[r²SCAN molecular dynamics] O/Cu(111) at a coverage of 6.1 atoms/nm², recoil ejection of CuO from the surface, outward-normal kick to the whole CuO group incl. shared ligands, 9 Cu-Cu and 2 O-Cu bonds to the surface, Cu 1.13 Å below the highest atom, 0.66 nm² cell, 0 K, single trajectory at 7.654 eV recoil: peak restoring force F_max on CuO = 3.43 eV/Å, CuO displacement along the outward normal at peak force = 1.47 angstrom, polar angle of the CuO flight direction upon escape from the surface = 56 °, lateral KE of the ejected CuO as it comes clear = 0.45 eV, ro-vibrational KE of CuO upon detachment from the surface = 0.06 eV, slab kinetic energy as CuO clears the surface = 0.43 eV